Simulation summary

Task: estimate the RPBE//rev-vdW-DF2 result for the dissociation step *CC(O)CCO → *CC(C)O + *CO on the (100) facet of Ir.
Answer: activation energy (E_a) relative to the adsorbed reactant state 0.42 eV

Q: What does HSE06 give for Hf incorporated on the Mg sublattice in ordered Mg0.75Cd0.25Te (P-43m) (alloy with an ordered atomic arrangement)?
A: The d_min(Hf–Te), q = +2 is 2.74 angstrom, the displacement of Hf from the lattice site in charge state +2 is 0.01 angstrom, the d_min(Hf–Te), q = 0 is 2.82 angstrom, the displacement of Hf from the lattice site in charge state 0 is 0.00 angstrom, the d_min(Hf–Te), q = -1 is 2.80 angstrom and the displacement of Hf from the lattice site in charge state -1 is 0.41 angstrom.

Task: estimate the PBE0-D3(BJ)/SMD//B3LYP-D4 result for Ge–O bond cleavage in Ge(OGeH3)2(OH)-OGeH3 (a cluster model of GeO2) by H2O2 in aqueous solution with the reagent's O–O bond left intact (extra explicit waters: 3, etchant: 1 M, mechanism: associative) (remark: this method missed its lab check; the change with temperature is unreliable).
Answer: log10 of the pseudo-first-order Eyring rate constant per bond in s⁻¹ at 80 °C and 1 mol/L etchant 1.6

Q: What does rev-vdW-DF2 give for the band of the Mo-C stretch of C bonded to three Mo and O (one mode per cell) at the reacting site after the step CoCp(CO)2 → Co(C5H5)(CO)* + CO* on clean Mo(110) surface (1.1 nm² surface cell) (remark: not checked against measurements; the product may have lower forms)?
A: The I_IR per cell (E ⊥ surface) is 0.2 km/mol.

Task: estimate the r2SCAN result for an In atom (bonded to 5 O; 3.02 Å from the defect) at interstitial H (charge -1; as a hydroxyl; nearest metals Zn at 2.3 Å, In at 2.5 Å, Zn at 2.5 Å, Zn at 2.7 Å and In at 3.0 Å) in In-Zn-O in the amorphous phase (In:Zn at. ratio 1:1) (remark: not checked against measurements; a learned potential made the glass; it may ionize in a larger cell; metals trap two of the electrons, and in HSE06 such forms are almost never as stable as charge +1; includes a lasting rearrangement of the glass; without the cell's charged background, about 0.2 eV higher per unit of positive charge; with the core hole its sign may differ).
Answer: initial-state indium 1s core-electron binding energy minus its mean value in the film without defects -0.21 eV and defect-induced initial-state shift in the In 1s binding energy of the same atom -0.20 eV

Q: What does r2SCAN+rVV10//rev-vdW-DF2 give for the surface step Si3H8* + Cl* → SiH3SiH2SiH2* + HCl* on the Si-terminated NbSi2(10-12) surface carrying 9.1 preadsorbed Cl per nm² (supercell area of 1.53 nm²) (remark: the same calculation in rev-vdW-DF2 missed its lab check on clean surfaces' barriers; the surface itself rearranges; an adsorbed state may be short-lived; it may split as it lands; the layer rearranges into a higher form than its reference, and a lower one may exist; the layer has a lower arrangement that the search missed; the barrier may be too high, as the path starts above the reactants' lowest state; the search may have missed a lower arrangement of the layer; may include a further rebuilding of the surface)?
A: The ΔE‡ from the separately adsorbed reactants is 2.68 eV.

Task: estimate the DD-r2SCAN result for N incorporated on the O sublattice in A-type La2O3 (M_tot = 0 μ_B at q = +7, M_tot = 1 μ_B at q = +6, metastable state at q = +6) (remark: it has rearranged away from the named sites; one charge is never the lowest (negative U); an unsure charge correction; such values missed their lab check).
Answer: 0 K emission peak width (FWHM) for capture of a CBM electron by the +7 charge state 0.41 eV

Q: What does DD-PBE0 on HSE06 geometries give for Mn incorporated on the Ga sublattice in wurtzite GaN (P6_3mc) (charge +1, spin 3/2, about Cs symmetry, nucleus: Ga with 4 N at 1.93 to 2.01 Å, 3.21 Å from the atom with the most spin) (remark: the isotropic part lacks core polarization)?
A: The isotropic hyperfine parameter a(⁶⁹Ga) is 17.3 MHz and the ⁶⁹Ga anisotropic hyperfine parameter b (A∥ = a + 2b) is 1.16 MHz.

Q: What does r2SCAN+rVV10 give for a shorted capacitor of wurtzite Al0.67Sc0.33N (0001) between Ti-ended TiN(111) electrodes (8 cation planes thick, ordered alloy with zigzag chains of the rarer cation, rock-salt TiN strained to fit the film, single domain, with Ga in place of all the outermost cations at its top interface) (remark: not checked against measurements; the electrode is strained by up to 5.6%; an interface reacted; carriers spilled into the film in r2SCAN+rVV10, so barriers and fields reflect a pinned band edge, not the interface)?
A: The polarisation-induced change in mean electron barrier Δφ_n (both interfaces, up state minus down state) is 0.01 eV and the bias V_TE on the top electrode for degenerate ±P states (linear approximation) is 0.60 V.

Task: estimate the r2SCAN result for Ru (P6_3/mmc) (under (11-22)[-1-123] shear, all other stress components relaxed) (remark: past the first instability in r2SCAN).
Answer: lowest Christoffel eigenvalue ρv² over all propagation directions at 10.5% shear strain 101.1 GPa and lowest Christoffel eigenvalue ρv² over all propagation directions at 14% shear strain 27.5 GPa

Q: What does HSE06 give for Ag incorporated on the Sn sublattice in tetragonal rutile SnO2 (total magnetic moment 2 μB for q = -1 and 1 μB for q = -2) (remark: such energies were too low in their lab check)?
A: The E_opt (vertical), electron photoionization to the conduction band from charge -2 is 0.95 eV and the vertical emission energy for radiative capture of a hole by the defect in charge state -2 is 1.91 eV.

Task: estimate the DD-RSH-CAM result for Ru incorporated on the Si sublattice in Si2CN4 (Aea2).
Answer: d_min(Ru–N), q = -4 2.08 angstrom and displacement of Ru from the lattice site in charge state -4 0.68 angstrom

Task: estimate the ωB97M-V//r2SCAN+rVV10 result for SiMe3Cl adsorbed on α-cristobalite SiO2(101) with 4.9 Cl per nm² (intact molecule, surface coverage 0.61 nm^-2) (remark: not checked against measurements).
Answer: E_ads (negative for stable adsorption) -0.40 eV

Q: What does rev-vdW-DF2//r2SCAN+rVV10 give for the reaction H2(g) + CH3* → H* + CH4(g) (exchange with a surface group; the molecule's H atom bonds to the surface group's C atom, and the rest of the molecule stays on the surface) at a surface Al atom on otherwise uncovered (110) surface of AlAs (As-H at a neighbouring site, 1.36 nm² periodic surface cell) (remark: not checked against measurements)?
A: The ΔE‡ (from the adsorbed state) is 1.13 eV, the apparent activation energy (TS relative to the separated reactants) is 1.06 eV, the energy barrier of the reverse surface reaction, from adsorbed products is 1.12 eV and the E_a,overall incl. desorption (largest energy increase from any state to a later one) is 1.13 eV.

Task: estimate the r2SCAN result for a Zn atom (bonded to 4 O; 2.67 Å from the defect) at interstitial H (charge -1; as a hydroxyl; nearest metals Zn at 2.2 Å, Zn at 2.4 Å, Ga at 2.4 Å, Zn at 2.7 Å and Zn at 2.8 Å) in amorphous 1:3:6 indium-gallium-zinc oxide (remark: such values missed their lab check; a learned potential made the glass; metals trap two of the electrons, and in HSE06 such forms are almost never as stable as charge +1; includes a lasting rearrangement of the glass).
Answer: ⁶⁷Zn quadrupole coupling constant (C_Q) -15.9 MHz and electric-field-gradient (EFG) asymmetry η 0.31

Q: What does CCSD(T)//ωB97X-D3(BJ) give for gaseous NbEtCl4 (name: tetrachloro(ethyl)niobium) (remark: not checked against measurements)?
A: The vertical ionization potential is 10.11 eV, the adiabatic ionisation potential (AIP) is 8.76 eV, the VEA is 2.32 eV, the adiabatic electron affinity EA_ad is 2.73 eV and the E(neutral) − E(anion) at the anion's equilibrium geometry is 2.96 eV.

Q: What does r2SCAN+rVV10 on rev-vdW-DF2 geometries give for an ordered monolayer of the thiol C2H6S (R-SH → RS* + ½ H2, R = ethyl) on bare Al(111) (4.15 molecules per nm², 2 per cell) (remark: this kind of calculation missed its lab check; such changes were mostly too negative; a thicker slab binds a little more weakly)?
A: The change in work function after coating (Δφ) is -1.04 eV.

Task: estimate the rev-vdW-DF2 result for AlH(CH3) adsorbed on Al-terminated γ-TiAl(110) precovered with 7.3 I per nm² (1.37 nm² cell) (remark: the surface itself rearranges; an adsorbed state may be short-lived; the layer has a lower arrangement that the search missed; the search may have missed a lower arrangement of the layer; may include a further rebuilding of the surface).
Answer: d(H_ads–Al_surf), shortest 1.75 angstrom, intra-adsorbate Al–C bond length 1.95 angstrom, intra-adsorbate C–H bond length 1.10 angstrom and intra-adsorbate Al–H bond length 1.67 angstrom

Task: estimate the PW6B95-D3(BJ)//ωB97X-D3(BJ) result for the product complex of the vapor-phase ligand redistribution RuH(O)F3 + BH3 → RuH2(O)F2 + BH2F (singlet spin state) (remark: not checked against measurements; a species has a lower, rearranged form).
Answer: enthalpy change from the free reactants at 298 K -212.9 kJ/mol

Task: estimate the PBE0-D3(BJ)/SMD//B3LYP-D4 result for the oxidation of the Ge–Si bond in GeH(OH)2-SiH3 (a cluster model of SiGe) by aqueous H2O2 in the presence of NH3 (nonconcerted oxidation, 3 additional explicit H₂O, 1 M preformed etchant complex) (remark: this method missed its lab check; the change with temperature is unreliable; ωB97M-V's barriers for Ge and SiGe are far above those from measured etch rates).
Answer: log10 of the per-bond transition state theory rate in s⁻¹ at 80 °C with 1 M preformed etchant complex 4.0

Q: What does ωB97X-D3(BJ) give for gaseous Ti(vinyl)(NMe2)3⁻ (doublet, anion of: tris(dimethylamido)(vinyl)titanium)?
A: The ZPE is 7.683 eV.

Task: estimate the LAK ΔSCF on r2SCAN geometries result for an O atom (neighbours Ga at 1.92 Å (which has 4 O), Zn at 2.00 Å (4 O), Zn at 2.01 Å (4 O), Zn at 2.15 Å (4 O); 3.04 Å from the defect) at an O vacancy (charge 0; the missing O was bonded to 2 Ga and 1 Zn; nearest metals Ga at 1.7 Å, Zn at 1.9 Å, Ga at 2.9 Å, Ga at 3.0 Å and Ga at 3.6 Å) in Ga-Zn-O in the amorphous phase (Ga:Zn at. ratio 1:1) (remark: not checked against measurements; a learned potential made the glass; includes a lasting rearrangement of the glass).
Answer: O 1s chemical shift in binding energy, referenced to the average of all O sites in the defect-free film 0.33 eV

Task: estimate the r2SCAN+rVV10 result for anatase TiO2 with 4 P_Ti + 1 Ti vacancy per 16 f.u. (lowest-energy configuration found, zero stress, space group P1, axes of the ideal anatase cell with a ≤ b) (remark: this method missed its lab check).
Answer: soft-mode frequency along the a axis 425 cm-1, soft-mode frequency (E ∥ b) 66 cm-1, soft-mode frequency along the c axis 410 cm-1, a-axis soft-mode contribution normalized to the a-axis ionic dielectric constant 0.10, soft-mode fraction of the ionic dielectric tensor component ε_ion,bb 0.11 and Δε_soft/ε_ion along c 0.06

Q: What does r2SCAN+rVV10 give for the reaction Si-O + H2S → Si-SH + H-O of one molecule with one Si-O bond in organosilicate glass (SiCOH) with one methyl group to three Si (modelled as Si30C10O55H30) (at one 1.63 Å bond picked for a low product, with the attacked Si bonded to 3 O and 1 C, and the leaving O to 2 Si at an angle of 151° to the bond) (remark: the glass is a bond-switching model)?
A: The theoretical Γ-point band gap of the cell before the molecule is introduced is 6.20 eV, the theoretical zone-center band gap of the supercell with the intact molecule next to the reaction site is 4.64 eV, the theoretical zone-centre energy gap of the cell at the reaction's saddle point is 4.55 eV and the theoretical supercell band gap at Γ in the product state is 5.32 eV.